{"formula": "underdense amorphous InGaZnO4 of density 5.53 g/cm³", "case": "Ga atom (bonded to 5 O; 3.40 Å from the defect) at an O vacancy holding one H (charge +1; as H on metal; the missing O was bonded to 1 Ga and 2 Zn; nearest metals Zn at 2.1 Å, Ga at 2.2 Å, Zn at 2.5 Å, Zn at 3.3 Å and Ga at 3.8 Å)", "xc": "LAK on r2SCAN geometries", "remark": "such values missed their lab check; a learned potential made the glass; includes a lasting rearrangement of the glass", "⁷¹Ga QCC (C_Q) [MHz]": 12.4}
{"formula": "Ta(NH2)Cl4(ads) → Ta(NH2)Cl3(ads) + Cl(ads) on ε-TaN(10-11) (N termination)", "xc": "harmonic transition-state theory on r2SCAN+rVV10//rev-vdW-DF2", "remark": "the same calculation in rev-vdW-DF2 missed its lab check on barriers; a bond is so stretched that an adsorbate may be little more than its pieces", "200 °C forward rate constant, log10(k/s⁻¹)": 12.0, "300 °C forward rate constant, log10(k/s⁻¹)": 12.1, "400 °C forward rate constant, log10(k/s⁻¹)": 12.1}
{"formula": "amorphous In-Ga oxide (In:Ga = 1:2)", "case": "O atom (bonded to 2 In and 1 Ga; 2.55 Å from the defect) at an O vacancy holding one H (charge -1; as H on metal; the missing O was bonded to 2 In and 2 Ga; nearest metals Ga at 1.9 Å, Ga at 2.4 Å, In at 2.5 Å, In at 2.6 Å and In at 2.7 Å)", "xc": "LAK on r2SCAN geometries", "remark": "such values missed their lab check; a learned potential made the glass; metals trap two of the electrons, and in HSE06 such forms are almost never as stable as charge +1", "C_Q (e²qQ/h) of ¹⁷O [MHz]": 5.05}
{"formula": "the aqueous cleavage of the Si-O bond of Si(OSi(OH)3)(OH)2-OSi(OH)3 (a cluster model of SiO2) by OH⁻", "case": "3 further explicit waters, etchant at 1 mol/L, associative path", "xc": "r2SCAN-D4/SMD//B3LYP-D4", "remark": "this method missed its lab check", "free energy of the pre-reaction complex with respect to the isolated reactants at 25 °C [kJ mol⁻¹]": -51.5, "free energy of TS1 (Si–O formation with H transfer) relative to the isolated reactants at 25 °C [kJ mol⁻¹]": -4.2, "Gibbs free energy of the intermediate (adduct) relative to the separated reactants at 25 °C [kJ mol⁻¹]": -12.2, "Gibbs free energy of TS2 (Si–O bond cleavage) relative to the separated reactants at 25 °C [kJ mol⁻¹]": 6.4, "Gibbs free energy of the product complex relative to the separated reactants at 25 °C [kJ mol⁻¹]": -36.5}
{"formula": "gaseous MoCl4(OtBu)", "case": "name: (tert-butoxo)tetrachloromolybdenum", "xc": "PBE0-D3(BJ)//ωB97X-D3(BJ)", "remark": "not checked against measurements", "IP_vert [eV]": 8.58, "adiabatic IP (cation undergoes rearrangement) [eV]": 8.08, "vertical electron affinity [eV]": 2.36, "EA_ad [eV]": 3.35, "vertical photodetachment energy of the anion [eV]": 3.73}
{"formula": "V_O + 2 H near the a-Al2O3/a-SiO2 interface", "case": "depth in a-Al2O3 = 2.1 Å, relative to interface 1", "xc": "HSE06", "remark": "one site in one model; the passivant doesn't stay bonded at the defect", "total spin moment in charge state +4 [Bohr magnetons]": 0.00}
{"formula": "Y on Hf's site in a stack of monoclinic HfO2(010) between TiN(001) electrodes", "case": "interface 1, 2.8 Å from the electrode's outer plane, site bound to 7 O, 9.4×10¹³ /cm²", "xc": "HSE06", "remark": "one site in one model; only its sign was checked against measurements", "electron Schottky barrier shift (positive if the effective work function rises) [eV]": 0.28}
{"formula": "otherwise H-passivated Si(001)-2×1 surface", "case": "reaction PH2C(CH3)3(g) → PHC(CH3)3* + H* (dissociative adsorption) at the two atoms of one dimer (bare Si and bare Si), 2.36 nm² surface cell", "xc": "RPBE//r2SCAN+rVV10", "remark": "r2SCAN+rVV10 missed its lab check on barriers", "activation barrier relative to the adsorbed state [eV]": 0.47, "TS energy vs. separated reactants [eV]": -0.12, "reverse barrier [eV]": 1.38}
{"formula": "fluorine impurity at the CSL Σ3 (112)[1-10] symmetric tilt boundary in face-centred cubic rhodium", "case": "replacing the least crowded rhodium atom, one solute atom for every 0.71 nm²", "xc": "r²SCAN", "remark": "this method missed its lab check", "E_seg vs. substitutional solute in bulk Rh (E_seg < 0: segregation favored) [eV]": -1.05}
{"formula": "β-Ga2O3", "sg": "C2/m", "case": "As on O's site, charge +2, spin 1/2, on the O site with 3 Ga at a mean 1.91 Å, about C1 symmetry, nucleus: O with 3 Ga at 1.84 to 1.98 Å, 2.96 Å from the atom with the most spin", "xc": "r2SCAN on HSE06 geometries", "remark": "this charge is never the stable one; in a test radical the isotropic part was over 25% off the all-electron value", "a_iso(¹⁷O) [MHz]": -41.3, "oxygen-17 anisotropic hyperfine constant b, defined by A∥ = a + 2b [MHz]": -10.5}
{"formula": "a-Si3N4 with an areal density of 4.3 per nm² for NH2 and 4.3 per nm² for NH", "case": "reaction [C11H19O2]* + Hf(NMe2)4 → NMe2* + [C11H19O2]Hf(NMe2)3 (Hf(NMe2)4 = tetrakis(dimethylamido)hafnium) at a full inhibitor layer of 2,2,6,6-tetramethyl-3,5-heptanedione (enol) (bound by Hthd + NH2* → C11H19O2* + NH3; 1.7 per nm²), less one molecule per cell,, 1.16 nm² periodic slab, gas held at 10 Pa", "xc": "transition-state theory on HSE06-D3(BJ)//r2SCAN+rVV10", "remark": "not checked against measurements; from a constrained structure, not a true saddle; its edge-sharing tetrahedra may be unusually reactive; one patch of a glass that a learned potential made; other bonds change too; the reference layer relaxed to a lower form; the slab has a lower form; with estimated vibrations", "log10 k_fwd (k_fwd in s⁻¹, adsorbed reactant) at 250 °C": -45.6}
{"formula": "H_i in a-In-Ga-Zn-O (In:Ga:Zn = 3:1:1)", "case": "168-atom supercell, sample 1", "xc": "HISS", "remark": "a learned potential made the glass; not checked against measurements", "level depth E_C − ε(+1/-1) with each charge at its own most stable site (charge -1 limited to the hydride form) [eV]": -0.85, "thermodynamic (+1/-1) level measured downwards from the conduction band minimum, with the site optimized separately for each charge state [eV]": -0.30}
{"formula": "tetragonal (P42/nmc) HfO2 with Y on 12.5% of the cation sites, Ti on 6.25% of the cation sites and compensating vacancies on 3.12% of the O sites", "case": "stress-free, one quasi-random Hf26Y4Ti2O62 cell", "xc": "HSE06", "remark": "not checked against measurements; the tetragonal cell is distorted, and is tetragonal only on average", "computed electronic band gap (counting any defect levels) [eV]": 5.07}
{"formula": "H3PO4-promoted hydrolytic cleavage of the Si–O bond of SiF3-OSi(NH2)3 (a cluster representing silicon oxynitride) in water", "case": "plus 3 explicit H2O, etchant conc. 1 M, proceeding associatively on a path other than the lowest found", "xc": "ωB97M-V/SMD//B3LYP-D4", "remark": "this method missed its lab check; rough, as a constrained structure stands in for a saddle", "maximum Gibbs energy rise from the reactants or any minimum to a later transition state at 25 °C [kJ mol⁻¹]": 37.5}
{"formula": "gas-phase reaction AlH(CH3)Cl → Al(CH2)Cl + H2", "xc": "ωB97M-V//PBE0-D3(BJ) in PySCF", "remark": "this method missed its lab check on main-group barriers", "enthalpy barrier at 298 K for one step [kJ mol⁻¹]": 316.2}
{"formula": "amorphous HfO2 with 6.7 OH per nm²", "case": "reaction Hf(NEtMe)4 → HfC12H32N4(H)* (in which the surface's O-H bond parts, with what it took from the surface in brackets; Hf(NEtMe)4 = tetrakis(ethylmethylamido)hafnium) at a full inhibitor layer of aniline (bound by aniline + OH* → C6H6N* + H2O; 4.2 per nm²), less one molecule per cell,, 1.19 nm² cell", "xc": "HSE06-D3(BJ)//r2SCAN+rVV10", "remark": "not checked against measurements; crowded by its periodic images; one patch of a glass that a learned potential made", "activation energy from the adsorbed state [eV]": 0.31}
{"formula": "Al(CH3CH(CH2)CH3)2F(ads) on Al3Ta(110) (Al termination)", "xc": "optB88-vdW//rev-vdW-DF2", "remark": "the same calculation in rev-vdW-DF2 missed its lab check on binding energies", "harmonic ΔG_ads at 200 °C, 10 Pa [eV]": -0.47, "harmonic ΔG_ads at 300 °C, 10 Pa [eV]": -0.16, "harmonic ΔG_ads at 400 °C, 10 Pa [eV]": 0.15}
{"formula": "m-phase Hf0.5Zr0.5O2 (P21/c), Si dopant at 3.12% of cation sites, non-charge-compensated O vacancies at 3.12% of O sites", "case": "unstressed, disorder represented by a single Zr16Hf15SiO62 quasirandom cell", "xc": "r2SCAN+rVV10", "remark": "not checked against measurements", "short lattice constant of the pseudocubic cell [Å]": 5.115, "middle pseudocubic lattice parameter [Å]": 5.202, "longest edge of the pseudocubic cell [Å]": 5.267}
{"formula": "amorphous 1:1:4 indium-gallium-zinc oxide", "case": "Ga atom (bonded to 5 O; 3.67 Å from the defect) at an O vacancy holding one H (charge +1; as H on metal; the missing O was bonded to 1 In and 3 Zn; nearest metals Zn at 1.9 Å, Zn at 1.9 Å, Zn at 1.9 Å, In at 2.4 Å and Zn at 3.4 Å)", "xc": "HSE06 on r2SCAN geometries", "remark": "such values missed their lab check; a learned potential made the glass", "⁷¹Ga QCC (C_Q) [MHz]": -13.3}
{"formula": "splitting of adsorbed SiBrI3 into adsorbed SiBrI2 and one iodine adatom on the silicon-terminated (210) face of TiSi (axis lengths b < c < a)", "xc": "RPBE//rev-vdW-DF2", "remark": "not checked against measurements; an adsorbate has partly split", "ΔE_rxn (species adsorbed separately) [eV]": -0.66}
{"formula": "α-cristobalite SiO2(101) with 4.9 single silanols per nm²", "case": "Ru atom (in C7H9Ru; bonded to 5 C, and to 2 O of the surface) of the adsorbed product of the step O-H* + Ru(EtCp)(dmpd) → O-Ru(EtCp)* + Hdmpd (dmpd = 2,4-dimethylpentadienyl), coverage 0.61 per nm²", "xc": "PBEsol ΔSCF on r2SCAN+rVV10 geometries", "remark": "not checked against measurements; the product may have lower forms; less sure for a transition metal in a compound", "core-level Ru 3d5/2 binding-energy shift (relative to Ru bonded to 10 C in gaseous Ru(EtCp)(dmpd)) [eV]": 0.52}
{"formula": "amorphous HfSiO4", "case": "one H2 molecule, at one cell's bottleneck, in a ring of 2 Hf, 4 Si and 6 O atoms, centred 1.89 Å from the nearest atom of the undisturbed glass, closest contact H to O 2.26 Å", "xc": "r2SCAN+rVV10", "remark": "a learned potential made the glass", "site-to-site jump distance across the barrier [Å]": 5.7, "maximum net displacement of a glass atom in the jump over the barrier [Å]": 0.1, "single-hop migration barrier from the shallower site (coarser settings) [eV]": 0.53, "activation energy for that single hop out of the deeper well (coarser computational settings) [eV]": 0.80}
{"formula": "N2 adsorbed on a bare CoSi2(111) slab with a Si-Co-Si surface trilayer", "case": "associative (non-dissociative) adsorption at 0.91 nm⁻²", "xc": "vdW-DF2", "remark": "not checked against measurements", "adsorbate binding energy E_b (more negative = stronger binding) [eV]": 0.05}
{"formula": "layer-ordered wurtzite AlN with In on 25% of cation sites, filling one basal plane after the next adjacent one", "case": "relaxed lattice, Al36In12N48 simulation cell", "xc": "LDA", "remark": "not checked against measurements", "cell parameter a [Å]": 3.180, "c-axis lattice constant [Å]": 5.189}